{"formula": "SrNiPdGe₂", "sg": "I4̄m2, No. 119", "xc": "DFT (r2SCAN)", "Ni 3d electron count per atom (filled states)": 8.9, "mean energy of the filled nickel 3d states measured from the Fermi level [eV]": -1.79, "Pd 4d electron count per atom (filled states)": 9.3, "mean energy of the filled palladium 4d states measured from the Fermi level [eV]": -3.76, "Ge 4s electron count per atom (filled states)": 1.5, "mean energy of the filled germanium 4s states measured from the Fermi level [eV]": -8.83}
{"formula": "VNi₁₄Ge", "sg": "P4/mmm, No. 123", "xc": "DFT (r2SCAN)", "local magnetic moment on V [μB]": -0.71}
{"formula": "Rb₃Ac₂ScS₆", "sg": "C2/m, No. 12", "xc": "hybrid DFT (HSE06)", "calculated direct gap Eg^dir [eV]": 3.56, "calculated E_gap with SO coupling [eV]": 3.33, "calculated Eg^dir (with SOC) [eV]": 3.47}
{"formula": "Pd₁₁In₅", "sg": "P2/m, No. 10", "xc": "DFT (r2SCAN)", "calculated band gap Eg [eV]": 0.0}
{"formula": "Ag₂Zn₂Al₃", "sg": "P2₁/c, No. 14", "xc": "DFT (r2SCAN)", "ΔHf [eV per atom]": 0.1}
{"formula": "RuCuAl2", "sg": "P4/mmm", "xc": "DFT (r2SCAN)", "N_4d(EF) of Ru in states/(eV·Ru atom)": 0.42, "N_3d(EF) of Cu in states/(eV·Cu atom)": 0.14, "N_3p(EF) of Al in states/(eV·Al atom)": 0.21}
{"formula": "Pt4AlSi3", "sg": "Pm", "xc": "DFT (r2SCAN)", "CIELAB lightness": 72, "colour parameter a*": 1, "color parameter b*": -3, "metric chroma C*ab": 3}
{"formula": "HfIr₂Al₃", "sg": "Pmc2₁, No. 26", "xc": "DFT (r2SCAN)", "Hf 5d electron count per atom (filled states)": 3.0, "mean energy of the filled hafnium 5d states measured from the Fermi level [eV]": -3.12, "Ir 5d electron count per atom (filled states)": 8.1, "mean energy of the filled iridium 5d states measured from the Fermi level [eV]": -3.51, "Al 3p electron count per atom (filled states)": 2.2, "mean energy of the filled aluminum 3p states measured from the Fermi level [eV]": -4.20}
{"formula": "Sr₃RuO₆", "sg": "P2₁/c, No. 14", "xc": "DFT (r2SCAN)", "principal component of the electric field gradient at the ruthenium site [×10²¹ V/m²]": -9.79, "ruthenium electric field gradient (EFG) asymmetry parameter": 0.07, "Ru quadrupolar coupling magnitude [MHz]": 109, "maximum ruthenium nuclear quadrupole resonance (NQR) frequency [MHz]": 32.6}
{"formula": "HfGeTe", "sg": "P4/nmm, No. 129", "xc": "DFT (r2SCAN)", "N_5d(EF) of Hf in states/(eV·Hf atom)": 0.36, "N_4s(EF) of Ge in states/(eV·Ge atom)": 0.021, "N_4p(EF) of Ge in states/(eV·Ge atom)": 0.13, "N_5s(EF) of Te in states/(eV·Te atom)": 0.007, "N_5p(EF) of Te in states/(eV·Te atom)": 0.070}
{"formula": "cobalt metastannate", "sg": "R3c, No. 161", "xc": "r²SCAN+U", "antiferromagnetic-to-paramagnetic transition temperature [K]": 45, "molecular-field ordering temperature [K]": 62, "θCW [K]": -67, "bandwidth of spin-wave excitations [meV]": 11, "max. magnon speed [km/s]": 3.8}
{"formula": "Sc₃ZrPd₂", "sg": "P4/mmm, No. 123", "xc": "DFT (r2SCAN)", "shear modulus G [GPa]": 37.5, "Young's modulus E [GPa]": 99.4, "Poisson's ratio σ": 0.33, "theoretical density [g/cm³]": 6.15, "bulk modulus under hydrostatic loading [GPa]": 94.2, "elastic anisotropy (universal index)": 0.31}